DFT results

Formula, Case, Functional, Remark, Result
H_i close to the Si(110)–SiO2 boundary, "2.2 Å on the Si side of interface 1, coordinated by 2 Si at charge +1 and by 1 Si at charge -1", TASK, one site in one model; the same calculation in HSE06 missed its lab check, transition level above valence band of Si (+1/-1) 0.79 eV
interstitial H near the interface of Si4O5N2 on Si(001), "5.5 Å into the Si from interface 1, bonded to 2 Si at charge +1, bonded to 1 Si at charge -1", HISS, one site in one model; a metastable level in HSE06; the same calculation in HSE06 missed its lab check, transition level above valence band of Si (+1/0) 1.15 eV
V_O near an interface of HfO2/SiO2/Si(001), "0.1 Å into the amorphous HfO2 from interface 2, the first interface of SiO2 with HfO2, at a site bonded to 2 Hf + 1 Si", HSE06, one site in one model; one charge is only metastable; the glass itself may hold the carrier; a nearby site is lower; a lower state of another sort isn't counted; the defect moves or rebonds away from this site; not converged with the cell's size; this method missed its lab check, transition level above valence band of Si (+1/0) -0.18 eV; transition level below conduction band of Si (+1/0) 1.30 eV; transition level above valence band of amorphous SiO2 (+1/0) 3.33 eV; transition level below conduction band of amorphous SiO2 (+1/0) 4.14 eV; transition level above valence band of amorphous HfO2 (+1/0) 3.02 eV; transition level below conduction band of amorphous HfO2 (+1/0) 2.53 eV